Computed values

With r2SCAN meta-GGA, we obtain for Nb3Co4Al [P4/mmm] a cell volume per atom of 13.3 Å³ per atom.
With DFT (PBEsol), we obtain for Lu3Ru2Al [P4/mmm] (-3.6% biaxial strain in the (001) plane) a near-Fermi-level density of states (DOS, window half-width ≈ 0.2 eV) of 0.525 states/eV per atom, an elastic strain energy of 28.14 meV per atom and an average of the two in-plane principal stresses (tension taken as positive) of -6.492 GPa.
With DFT (PBEsol), we obtain for VGe2 [P6222] ((11-20)-plane biaxial strain: +3.6%) a cell volume per atom of 15.1 Å³ per atom.
With optB88-vdW, we obtain for TlI-type SnS ((010)-plane biaxial strain: -1%) (remark: doubtful: the gap is so narrow that the bands may be inverted) an electron effective mass m* of 0.22 m0. Experimentally, unstrained SnS (orthorhombic, Pnma) has an electron mass of 0.45 m_e (density-of-states).
With HSE06 hybrid DFT, we obtain for Mg6TiO8 [Fm-3m] a ΔEf of -2.92 eV per atom.
Calculations on MgPd4Ag4 [I4/mmm] ((110)-plane biaxial strain: -3%) with r2SCAN meta-GGA yield a cell volume per atom of 15.7 Å³ per atom.
Calculations on CuCd2ScTe4 [C2] with PET-OMAD-S (machine-learned potential) yield a ΔE relative to the I-42m configuration of -1.583 meV per atom.
With DFT (PBEsol), we obtain for Ta3Al [P4/mmm] a bulk modulus B of 188 GPa.
With MACE-MPA-0 (machine-learned potential), we obtain for Ba2Mg4NiPt [Pm] a cell volume per atom of 26.9 Å³ per atom.
With PET-OMat-S (machine-learned potential), we obtain for Pd4Ni3Sn2 [C2/m] a cell volume per atom of 14.8 Å³ per atom.
Calculations on Ir2PtPd [P4/mmm] with HSE06 hybrid DFT yield a C13 of 242.7 GPa, a C33 of 430.4 GPa, a C44 of 194.6 GPa, a Voigt-Reuss-Hill Poisson ratio ν_VRH of 0.294, a longitudinal wave velocity of the polycrystalline aggregate of 5.027 km/s and a polycrystalline shear wave velocity of 2.717 km/s.
Calculations on MnNi2Co3 [C2/m] with MACE-MPA-0 (machine-learned potential) yield a shear modulus (VRH average) of 89.33 GPa, a polycrystalline Young's modulus (Hill) of 228.2 GPa, a Voigt-Reuss-Hill Poisson ratio ν_VRH of 0.277, a longitudinal wave velocity of the polycrystalline aggregate of 5.797 km/s, a polycrystalline shear wave velocity of 3.218 km/s and a Debye temperature derived from elastic moduli of 476.9 K.
Calculations on Ca4Te3S [Pm-3m] with optB88-vdW yield a ΔEf of -1.90 eV per atom.
Calculations on PrScSb [I4/mmm] with r2SCAN+SOC yield a near-Fermi-level density of states (DOS, window half-width ≈ 0.2 eV) of 1.177 states/eV per atom, a largest atomic spin magnetic moment of 2.308 Bohr magnetons and a highest atom-resolved orbital moment mL in absolute value of 0.473 Bohr magnetons.
Calculations on Pb2ZnWO6 [I4/m] with rSCAN (remark: doubtful) yield a hole eff. mass (directional harmonic avg.) of 0.657 m0.
With r2SCAN+rVV10+SOC, we obtain for Hf3Co6B3Si2Ge [Fmm2] a theoretical energy band gap of 0.00 eV.